DFT results

DFT-r2SCAN predicts that the (10-12) facet of Hf5Sn4 (space group P63/mcm) has a surface energy σ of 1.5 J/m².

DFT-r2SCAN predicts that the (10-11) facet of TlGa3Mo3O11 (space group P63mc) (remark: may be polar) has a surface energy σ of 1.8 J/m².

DFT-PBEsol gives the (331) surface of Ti5Nb3SnO (space group C2221) a surface energy σ of 2.0 J/m².

r2SCAN+rVV10 predicts that the (10-2) surface of LiCa3AlAs2Se2 (space group P2/m) (remark: may be polar) has a surface energy σ of 0.9 J/m².

DFT-r2SCAN gives the (100) facet of CuMgZnAlS4 (space group I-4) a surface energy σ of 0.9 J/m².

r2SCAN+rVV10 predicts that the (01-1) facet of Bi2B3Br3 (space group P1) has a surface energy σ of 0.2 J/m².

DFT-r2SCAN predicts that the (10-1) facet of TaNb5C6 (space group C2/m) has a surface energy σ of 1.6 J/m².

DFT-r2SCAN gives the (10-13) facet of Ba6Sc2Al3IrO15 (space group P-6m2) (remark: may be polar) a surface energy σ of 1.3 J/m².

DFT-r2SCAN gives the (10-3) facet of CdIn3GeN5 (space group P21) a surface energy σ of 1.4 J/m².

DFT-r2SCAN gives the (001) facet of LaTa3N6 (space group P21/m) (remark: may be polar) a surface energy σ of 1.1 J/m².

r2SCAN+rVV10 gives the (20-1) surface of Rb4NaVWO4F8 (space group Cm) a surface energy σ of 0.3 J/m².

DFT-r2SCAN predicts that the (120) facet of Cu15TaNb4S20 (space group P-4) (remark: may be polar) has a surface energy σ of 0.6 J/m².

r2SCAN+rVV10 gives the (152) facet of CsCaAlTe3 (space group Cmcm) a surface energy σ of 0.4 J/m².

DFT-r2SCAN predicts that the (011) surface of OsBeSi (space group Ama2) (remark: may be polar) has a surface energy σ of 2.5 J/m².

DFT-r2SCAN predicts that the (10-11) surface of Hf2BP (space group P63/mmc) has a surface energy σ of 2.2 J/m².

DFT-r2SCAN predicts that the (001) facet of RbHfTi2N4 (space group P21/m) has a surface energy σ of 0.2 J/m².